pristine (010) facet of Pnma NiSi (smallest lattice constant b), surface Ni atom (bonded to 6 Si, and to Ti of the adsorbate; 1.3 Å below the adsorbate-free surface's top heavy atom; one of 2 alike) beside reacted TiI4 (split into I2Ti (on Ni and Si), I (on Si) and I (on Ni)), adsorption density 0.89 nm⁻² / PBEsol ΔSCF on r²SCAN+rVV10 geometries (remark: its lab check passed, but had no case like this; the thin slab distorts; the surface is metastable, as it has a lower form; other products may be lower) / Ni 2p3/2 BE shift from the substrate signal: -0.50 eV